DFT results

crystal  symmetry  theory  result  measured
Sr4Al6WO16  I-43m  r2SCAN meta-GGA  mass per unit volume 3.65 g/cc; ΔE vs. competing phases 22 meV per atom; E_coh per atom 6.25 eV per atom  -
tetragonal Co5Pt4  I4/mmm, No. 139  r2SCAN meta-GGA  mass per unit volume 15.18 g/cc; ΔE vs. competing phases 21 meV per atom; E_coh per atom 5.26 eV per atom; Fermi-level density of states 0.66 per eV per atom  -
hexagonal C3SiTa4  P63/mmc, No. 194  r2SCAN meta-GGA  mass per unit volume 13.20 g/cc; ΔE vs. competing phases 50 meV per atom; E_coh per atom 8.03 eV per atom; Fermi-level density of states 0.44 per eV per atom  -
hexagonal PbPt  P63/mmc, No. 194  r2SCAN meta-GGA  mass per unit volume 14.97 g/cc; ΔE vs. competing phases -59 meV per atom; E_coh per atom 4.56 eV per atom; Fermi-level density of states 0.47 per eV per atom  -
rhombohedral B3N4Si  R-3m, No. 166  r2SCAN meta-GGA  mass per unit volume 2.41 g/cc; ΔE vs. competing phases 151 meV per atom; E_coh per atom 6.44 eV per atom  -
tetragonal Au5HfY  P4/nmm, No. 129  r2SCAN meta-GGA  mass per unit volume 15.40 g/cc; ΔE vs. competing phases 48 meV per atom; E_coh per atom 4.58 eV per atom; Fermi-level density of states 0.31 per eV per atom  -
Rh4ZnGa2Bi  I4/mmm  r2SCAN meta-GGA  mass per unit volume 10.29 g/cc; ΔE vs. competing phases 69 meV per atom; E_coh per atom 4.42 eV per atom; Fermi-level density of states 0.33 per eV per atom  -
monoclinic CaO6Sr2W  P21/c, No. 14  r²SCAN+rVV10  mass per unit volume 5.99 g/cc; ΔE vs. competing phases -42 meV per atom; E_coh per atom 6.27 eV per atom  -
monoclinic AsCoGeMo  P21/m, No. 11  r2SCAN meta-GGA  mass per unit volume 8.54 g/cc; ΔE vs. competing phases 85 meV per atom; E_coh per atom 4.40 eV per atom; Fermi-level density of states 0.43 per eV per atom  -
orthorhombic AlMnO16TaTi5  Cmm2, No. 35  r²SCAN+U  mass per unit volume 5.10 g/cc; ΔE vs. competing phases 24 meV per atom  -
TaMnCo2Sb2  I-42d  r2SCAN meta-GGA  mass per unit volume 9.66 g/cc; ΔE vs. competing phases -1 meV per atom; E_coh per atom 4.55 eV per atom; Fermi-level density of states 0.34 per eV per atom  -
Mo6Se7  P1  r2SCAN meta-GGA  mass per unit volume 5.99 g/cc; ΔE vs. competing phases 164 meV per atom; E_coh per atom 4.40 eV per atom  -
Fe2CoGe  F-43m  r2SCAN meta-GGA  mass per unit volume 8.77 g/cc; ΔE vs. competing phases 48 meV per atom; E_coh per atom 4.57 eV per atom; Fermi-level density of states 0.68 per eV per atom  -
monoclinic N5SrZr4  C2/m, No. 12  r2SCAN meta-GGA  mass per unit volume 6.69 g/cc; E_coh per atom 6.58 eV per atom; Fermi-level density of states 0.242 per eV per atom  -
rhombohedral SeTeW  R3m, No. 160  r²SCAN+rVV10  mass per unit volume 9.34 g/cc; ΔE vs. competing phases 48 meV per atom; E_coh per atom 4.85 eV per atom  -
monoclinic Ni11SiY  C2/m, No. 12  r2SCAN meta-GGA  mass per unit volume 8.25 g/cc; ΔE vs. competing phases 42 meV per atom; E_coh per atom 4.85 eV per atom; Fermi-level density of states 1.04 per eV per atom  -
monoclinic GaMgO6ScTi  P2/m, No. 10  r2SCAN meta-GGA  mass per unit volume 4.10 g/cc; E_coh per atom 6.08 eV per atom  -
Mg4Cd10SiTe16  I-42m  r²SCAN+rVV10  mass per unit volume 5.18 g/cc; ΔE vs. competing phases 49 meV per atom; E_coh per atom 2.67 eV per atom  -
CsSc21B24Sb6N6  P-62m  r2SCAN meta-GGA  mass per unit volume 4.40 g/cc; E_coh per atom 5.88 eV per atom; Fermi-level density of states 0.243 per eV per atom  -
tetragonal CuO2Y  I41/amd, No. 141  r²SCAN+U  mass per unit volume 5.23 g/cc  -
tetragonal CsH2Se2Tl  I4/m, No. 87  r²SCAN+rVV10  mass per unit volume 5.42 g/cc; ΔE vs. competing phases 21 meV per atom; E_coh per atom 2.75 eV per atom  -
orthorhombic Au2Hf2OsTa2Ti  Pmma, No. 51  DFT (PBEsol)  mass per unit volume 16.17 g/cc; ΔE vs. competing phases 123 meV per atom; Fermi-level density of states 0.82 per eV per atom  -
BaY2F8  C2/m  r2SCAN meta-GGA  mass per unit volume 5.04 g/cc; ΔE vs. competing phases -6 meV per atom; E_coh per atom 6.01 eV per atom  density 4.97 g/cm³ (monoclinic, single crystal)
orthorhombic GaNbSi  Fdd2, No. 43  r²SCAN+rVV10  mass per unit volume 6.85 g/cc; ΔE vs. competing phases 95 meV per atom; E_coh per atom 5.28 eV per atom; Fermi-level density of states 0.30 per eV per atom  -
6H-aluminum nitride  -  r2SCAN meta-GGA  mass per unit volume 3.26 g/cc; ΔE vs. competing phases 17 meV per atom; E_coh per atom 5.80 eV per atom  AlN (wurtzite, P63mc): density 3.26 g/cm³ (300 K), cohesive energy 5.83 eV per atom
orthorhombic O3TiTl2  Pnma, No. 62  r2SCAN meta-GGA  mass per unit volume 7.22 g/cc; ΔE vs. competing phases -48 meV per atom; E_coh per atom 4.96 eV per atom  -
rhombohedral O4Pb2Th  R-3m, No. 166  r2SCAN meta-GGA  mass per unit volume 8.78 g/cc; ΔE vs. competing phases 71 meV per atom; E_coh per atom 5.72 eV per atom  -
trigonal GeTe3  P-3m1, No. 164  r²SCAN+rVV10  mass per unit volume 6.64 g/cc; ΔE vs. competing phases 100 meV per atom; E_coh per atom 2.83 eV per atom; Fermi-level density of states 0.53 per eV per atom  -
orthorhombic BFrO2  Pnma, No. 62  r²SCAN+rVV10  mass per unit volume 5.86 g/cc; ΔE vs. competing phases 37 meV per atom  -
Zr3As2  Pnma  r2SCAN meta-GGA  mass per unit volume 6.96 g/cc; ΔE vs. competing phases -20 meV per atom; E_coh per atom 5.76 eV per atom; Fermi-level density of states 0.52 per eV per atom  -
L12 InMg3  -  r2SCAN meta-GGA  mass per unit volume 3.51 g/cc; ΔE vs. competing phases -7 meV per atom; E_coh per atom 1.99 eV per atom; Fermi-level density of states 0.37 per eV per atom  -
tetragonal Ga10GeNiTi4  I4/mmm, No. 139  r2SCAN meta-GGA  mass per unit volume 7.09 g/cc; ΔE vs. competing phases 62 meV per atom; E_coh per atom 3.85 eV per atom; Fermi-level density of states 0.31 per eV per atom  -